Calculated properties

formula & space group & system & functional & remark & result & expt. \\
\hline
dicobalt silicide & Fm-3m, no. 225 & - & GGA-PBE & - & density of states within about 0.2 eV of the Fermi energy 1.400 states/eV per atom; mean Fermi velocity ⟨vF⟩ 2.992 10⁵ m/s; spin polarisation in the vicinity of the Fermi level -41.43 %; Hill-averaged shear modulus GH 45.07 GPa; E_VRH 125.1 GPa; single-crystal elastic constant C11 280.0 GPa & Co2Si (Pnma): Young's modulus = 150 GPa \\
beta-Sn & I41/amd & +3% biaxial strain in the (001) plane & TPSS & - & density of states within about 0.2 eV of the Fermi energy 0.507 states/eV per atom; mean Fermi velocity ⟨vF⟩ 12.61 10⁵ m/s; direction-averaged in-plane stress σip (positive for tension) 2.712 GPa & - \\
RhIrAl2 & P4/mmm, no. 123 & - & DFT-LDA & - & density of states within about 0.2 eV of the Fermi energy 0.267 states/eV per atom; mean Fermi velocity ⟨vF⟩ 4.574 10⁵ m/s & - \\
Ti2TaPd3Si3 & Amm2, no. 38 & shear strain of +1.5% between the [010] and [100] directions & SCAN & - & density of states within about 0.2 eV of the Fermi energy 0.448 states/eV per atom & - \\
Ti2CN & Pmm2, no. 25 & ε_[010] = +1.6%, uniaxial & rSCAN & - & density of states within about 0.2 eV of the Fermi energy 0.650 states/eV per atom; mean Fermi velocity ⟨vF⟩ 2.465 10⁵ m/s & - \\
PtNi2 & I4/mmm, no. 139 & ε_[110] = -0.8%, uniaxial & GGA-PBE & - & density of states within about 0.2 eV of the Fermi energy 1.576 states/eV per atom; mean Fermi velocity ⟨vF⟩ 2.848 10⁵ m/s; spin polarisation in the vicinity of the Fermi level -70.63 %; max. atomic spin moment ms 0.708 μ_B; strain energy 0.489 meV per atom; uniaxial stress σ (positive in tension) -1.365 GPa & - \\
NbW2C3 & P-62m, no. 189 & at 10 GPa & GGA-PBEsol & - & density of states within about 0.2 eV of the Fermi energy 0.400 states/eV per atom & - \\
Pd2B & I4/mcm, no. 140 & - & GGA-PBEsol & - & density of states within about 0.2 eV of the Fermi energy 0.399 states/eV per atom & - \\
Hg4SSeTe2 & Cm, no. 8 & using the Cd4SSeTe2 cell parameters & GGA-PBEsol & doubtful & density of states within about 0.2 eV of the Fermi energy 0.056 states/eV per atom & - \\
B2 ScRu & Pm-3m, no. 221 & at 8 GPa & GGA-PBE & - & density of states within about 0.2 eV of the Fermi energy 0.856 states/eV per atom; mean Fermi velocity ⟨vF⟩ 5.485 10⁵ m/s & - \\
Pd2Ni2PtSi3 & Pm, no. 6 & - & GGA-PBE & - & density of states within about 0.2 eV of the Fermi energy 0.459 states/eV per atom & - \\
B2 YAu & - & using the YZn cell parameters & GGA-PBE & - & density of states within about 0.2 eV of the Fermi energy 0.593 states/eV per atom; mean Fermi velocity ⟨vF⟩ 6.075 10⁵ m/s; Hill-averaged shear modulus GH 35.10 GPa; E_VRH 93.49 GPa; single-crystal elastic constant C11 136.0 GPa; single-crystal elastic constant C12 71.04 GPa & - \\
Hf2Mo2CN & Cmmm, no. 65 & - & RPBE & - & density of states within about 0.2 eV of the Fermi energy 0.602 states/eV per atom & - \\
Pb2RuSnO6 & Pmm2, no. 25 & - & GGA-PBE & - & density of states within about 0.2 eV of the Fermi energy 0.300 states/eV per atom; spin polarisation in the vicinity of the Fermi level -23.83 %; max. atomic spin moment ms 1.232 μ_B & - \\
CoAgSi2 & Pmc21, no. 26 & -3% (100) biaxial strain, out-of-plane dimension fixed & DFT-LDA & - & density of states within about 0.2 eV of the Fermi energy 0.332 states/eV per atom & - \\
rock-salt hafnium mononitride & - & ε_biax = -3% in the (001) plane & GGA-PBE & - & density of states within about 0.2 eV of the Fermi energy 0.296 states/eV per atom; mean Fermi velocity ⟨vF⟩ 10.85 10⁵ m/s; strain energy 50.38 meV per atom; direction-averaged in-plane stress σip (positive for tension) -24.20 GPa & - \\